a Pca2_1 Hf0.5Zr0.5O2(111) ferroelectric capacitor with Rh(111) electrodes under short-circuit boundary conditions (6 cation planes thick, ordered alloy, fcc Rh strained to fit the film, abrupt single-domain model, polarization counted from cubic fluorite, with 1/2 N added for each outermost cation at its top interface, polarized toward the top interface, at the interface that the polarization points toward) was studied in r²SCAN+rVV10 (remark: not checked against measurements), where its z(outermost O) − z(outermost cations) in the film (z pointing outward) equals 0.93 Å.

A nearest-neighbor N_O–Nb_Hf pair in monoclinic HfO2 in No. 14 (charge -1, spin 1/2, on the O site with 4 Hf at a mean 2.20 Å, about C1 symmetry, nucleus: O with 3 Hf at 2.14 to 2.21 Å and 1 Nb at 2.19 Å, 2.19 Å from the atom with the most spin) was studied in r²SCAN on HSE06 geometries, where its CQ(¹⁷O) equals -1.44 MHz and its spin-up minus spin-down electron count in the atom's Voronoi cell equals 0.038 electrons.

Within LAK on r²SCAN geometries, Zn2SnO4 (P4122) containing 7.7×10²⁰ cm⁻³ substitutional F on O sites (1.56% site fraction) (periodic array of neutral dopants, site beside 3 Zn and 1 Sn, at the undoped r2SCAN lattice, site symmetry 1, no spin-orbit coupling) (remark: the same calculation in HSE06 missed its lab check; another form is close in energy, and other methods may prefer it) is found to have a calculated shift in bandgap energy from the undoped to the doped crystal (host-like band edges) of -0.050 eV.

Within RPBE on rescaled r²SCAN geometries, the He_i defect in AlNi in No. 221 (most stable site, He taken from He gas) (remark: not checked against measurements) is found to have a dissolution energy neglecting zero-point vibrations of 4.80 eV and a ΔE_sol (with r2SCAN ZPE correction) of 4.89 eV.

Within r²SCAN on HSE06 geometries, a nearest-neighbor W_Hf–Y_Hf pair in ordered Hf0.5Zr0.5O2 in No. 7 (polar orthorhombic phase, Hf and Zr in alternate (001) planes, charge -1, spin 1, about C1 symmetry, nucleus: Zr with 7 O at 2.04 to 2.31 Å, 3.43 Å from the atom with the most spin) (remark: hardly checked against measurements for such a metal; the isotropic part is numerically unsure by about 3 MHz; the isotropic part lacks core polarization; in a test radical the isotropic part was over 25% off the all-electron value) is found to have an a_iso(⁹¹Zr) of -4.00 MHz.

Within ωB97M-V//ωB97X-D3(BJ), the gas-phase ligand exchange ScCl3 + Si(CH3)3(N(CH3)2) → Sc(N(CH3)2)Cl2 + SiCl(CH3)3 (remark: not checked against measurements) is found to have a heat of reaction ΔH at 298 K of 23.7 kJ mol⁻¹, a reaction Gibbs energy ΔrG at 100 °C and 1 bar of 23.8 kJ mol⁻¹, a reaction Gibbs energy ΔrG at 200 °C and 1 bar of 23.6 kJ mol⁻¹, a reaction Gibbs energy ΔrG at 300 °C and 1 bar of 23.4 kJ mol⁻¹ and a reaction Gibbs energy ΔrG at 400 °C and 1 bar of 23.2 kJ mol⁻¹.

Within HSE06 on r²SCAN geometries, an O atom (bonded to 2 In and 2 Zn; 2.50 Å from the defect) at an O vacancy with one H 4.4 Å away (charge -1; as H on metal; the missing O was bonded to 2 In and 2 Zn; the metals nearest to the vacant site are In at 1.8 Å, In at 2.0 Å, Zn at 2.2 Å, Zn at 3.2 Å and In at 3.5 Å) in a-In-Zn-O (cation ratio In:Zn = 2:1) (remark: such values missed their lab check; a learned potential made the glass; the structure isn't a minimum in HSE06; it may ionize in a larger cell; metals trap two of the electrons, and in HSE06 such forms are almost never as stable as charge +1) is found to have a ¹⁷O QCC (C_Q) of 2.03 MHz.

monoclinic (P21/c) HfO2 with Mg on 3.12% of the cation sites, compensating vacancies on 1.56% of the O sites and uncompensated vacancies on 3.12% of the O sites (stress-free, one quasi-random Hf31MgO61 cell) was studied in PBEsol (remark: not checked against measurements), where its shortest lattice parameter of the pseudocubic cell equals 5.093 Å, its intermediate axis length of the pseudocubic unit cell equals 5.166 Å and its longest edge of the pseudocubic cell equals 5.251 Å.

Within HSE06 ΔSCF on r²SCAN+rVV10 geometries, an O atom (bonded to C, and to 2 La of the surface) of intact adsorbed acetic acid on bare hexagonal La2O3(0001) (coverage 0.83 per nm²) (remark: not checked against measurements; at best metastable, as a reacted form is lower; a little less sure, as it converged slowly) is found to have an O 1s binding energy minus that of O bonded to C in gaseous AcOH of -3.34 eV.

the reaction Ir(C2H4)2(Cp)* → Ir(C2H4)(Cp)* + C2H4* on Ir(211) precovered with 7.7 O per nm² (1.82 nm² cell) was studied in rev-vdW-DF2, where its Ir–C distance in the transition state, breaking bond equals 2.84 Å, its magnitude of the TS imaginary frequency with the slab atoms held fixed equals 78 cm-1, its net Bader charge of the adsorbate at the transition state equals 1.30 e and its ZPE correction to Ea,fwd equals -0.03 eV.

an N dangling bond (backed by three Ga) with added OH near the interface of Al2O3 on GaN(0001) (1.3 Å into the GaN from interface 2, the N face, (000-1), of GaN against Al2O3) was studied in HSE06 (remark: one site in one model; its depth differs with its charge), where its total spin magnetization in charge state 0 equals 0.00 μB.

An O atom (bonded to 1 In and 3 Zn; 3.53 Å from the defect) at an O vacancy (charge +2; the missing O was bonded to 2 In and 2 Zn; nearest metals Zn at 2.1 Å, Zn at 2.2 Å, In at 2.3 Å, In at 2.8 Å and In at 3.3 Å) in a-In-Zn-O (cation ratio In:Zn = 1:1) was studied in r2SCAN (remark: not checked against measurements; a learned potential made the glass; without the cell's charged background, about 0.2 eV higher per unit of positive charge; with the core hole its sign may differ), where its ΔEB(O 1s, initial state) with respect to the pristine-film O average equals 0.03 eV and its change in the atom's initial-state O 1s binding energy on introducing the defect equals 0.22 eV.

Within PBEsol, the C_Zn defect in cubic ZnTe (neutral) (remark: from a small supercell, whose images affect the defect strongly) is found to have a nearest-neighbor C–Te distance (4 Te atoms) of 2.43 Å and a harmonic carbon–tellurium stretch constant for the 4 closest tellurium atoms of 2.4 eV/Å².

Within HSE06, In on Zn's site next to a vacancy of O in wurtzite ZnO in P63mc (net spin 0 μB at charge +3 and 1 μB at charge +2, in a metastable form at charge +3) (remark: one charge is never the lowest (negative U); the pair isn't bound at some charges) is found to have a triple donor level (+2/+3) above Ev of 0.48 eV and a triple donor level (+2/+3) below Ec of 2.06 eV.

the reaction Rh(acac)(cod)* → Rh(acac)* + cod* on Rh(211) precovered with 7.9 O per nm² (1.78 nm² cell, acac: acetylacetonate, cod: 1,5-cyclooctadiene) was studied in harmonic transition-state theory on rev-vdW-DF2 (remark: this method missed its lab check on clean surfaces' barriers; the surface itself rearranges; any barrier to entering the layer is left out; DFT didn't follow the whole path; may be too fast, as any rise to the separated fragments isn't counted), where its base-10 logarithm of the reaction probability per incident gas molecule at 300 °C, if not blocked by the layer equals -3.3.

Within r2SCAN, an N atom (bonded to 1 H at 1.04 Å and 3 Ti at 2.14 to 2.16 Å; bonded to the added H; 4.2 Å into the electrode from the electrode's other outer plane) at interstitial H (3.6 Å into the electrode from the electrode's outer plane) in a stack of amorphous Al2O3 between TiN(001) electrodes (remark: one small model of the interface; the stack has a lower, rebuilt form) is found to have a q_Bader(N) in the ground state of -1.61 e.

Within HSE06 on r²SCAN geometries, an O atom (bonded to 1 In and 2 Ga; 2.90 Å from the defect) (the lower in coupling of 2 such) at an O vacancy holding two H (charge 0; as two H on metals; the missing O was bonded to 2 In and 1 Ga; nearest metals Ga at 1.9 Å, Ga at 2.7 Å, In at 2.9 Å, Ga at 3.2 Å and In at 3.3 Å) in a-In-Ga-O (cation ratio In:Ga = 1:2) (remark: such values missed their lab check; a learned potential made the glass) is found to have a ¹⁷O QCC (C_Q) of 4.76 MHz.

Within rev-vdW-DF2, TaI5 on Si-terminated TaSi2(10-12) with 13.8 H atoms per nm² preadsorbed (1.53 nm² cell) is found to have an adsorbate net charge from Bader charge analysis of -0.05 e, an adsorption-induced work function change of 0.27 eV and a highest harmonic wavenumber of the adsorbate of 200 cm-1.

A nearest-neighbor V_Hf–H_i pair in zircon-type HfSiO4 (charge -1) was studied in r2SCAN, where its average Bader charge of 2 O atoms 3.5 Å from the defect center equals -1.48 e, its Si Bader charge (one atom, 3.6 Å from the defect center) equals 3.18 e, its O Bader charge (one atom, 3.7 Å from the defect center) equals -1.48 e and its Hf Bader charge (one atom, 3.8 Å from the defect center) equals 2.71 e.

P_i migration in Pd in No. 225 (under 1 bar of P2, as if the solution stayed dilute and no compound formed) was studied in r²SCAN+rVV10 + harmonic transition-state theory on rescaled r²SCAN geometries and vibrations (remark: not checked against measurements; run without spin, though r2SCAN would give the crystal moments; beyond the dilute limit, so only a formal value), where its log10 P (permeability in atoms/m/s, T = 100 °C) equals 30.1, its log10 P (permeability in atoms/m/s, T = 400 °C) equals 24.8 and its log10 P (permeability in atoms/m/s, T = 800 °C) equals 22.4.

Within RPBE on rescaled rev-vdW-DF2 geometries, one Ru atom filling a single Si vacancy 2.6 Å beneath the Si/Ti-terminated (0001) facet of Ti5Si3 (remark: the same calculation in rev-vdW-DF2 missed its lab check on pure metals; run without spin, though it may be magnetic) is found to have a substitution energy of Ru for Si relative to bulk Ru and bulk Si of 1.25 eV.

the reaction Ni(dmap)* → Ni* + dmap* on Ni(111) (dmap: 1-dimethylamino-2-propoxide) was studied in harmonic transition-state theory on optB88-vdW//rev-vdW-DF2 (remark: the same calculation in rev-vdW-DF2 missed its lab check on barriers; no saddle, as the path falls straight to the products), where its log10 of the forward rate constant in s⁻¹ at 200 °C equals 5.9, its log10 of the forward rate constant in s⁻¹ at 300 °C equals 6.9, its log10 of the forward rate constant in s⁻¹ at 400 °C equals 7.6 and its log10 of the reverse rate constant in s⁻¹ at 300 °C, per site at unit coverages equals 10.2.

the reaction RuF5* → RuF4* + F* on Ru/Si-terminated CsCl-type RuSi(110) with 16.5 Ru per nm² preadsorbed (0.97 nm² cell) was studied in optB88-vdW//rev-vdW-DF2 (remark: the same calculation in rev-vdW-DF2 missed its lab check on clean surfaces' barriers; the program warned about an electronic state; it may split as it lands), where its activation barrier relative to the adsorbed reactant equals 0.39 eV.

Within r²SCAN+rVV10, a 2-atom Au cluster on TiN(111) capped by 1 ML F occupying the N sites of the following layer (lowest flat-lying form) (remark: an idealized termination) is found to have a minimum intra-cluster Au-Au bond length of 2.48 Å, a shortest adsorbate–F(surface) distance of 2.89 Å, a net Bader charge of the cluster of 0.04 e, a net Hirshfeld spin moment of the cluster of 0.0 μB and a cluster adhesion energy referenced to the unrelaxed gas-phase cluster in its supported shape (positive means bound) of 0.41 eV.